Simulation summary

Crystal, Space group, Theory, Frequency of the lowest Γ-point optical mode (negative values denote imaginary frequencies) [cm-1]
hexagonal Sc₂Ge, P6₃/mmc, PET-OMAD-S (machine-learned potential), 127.2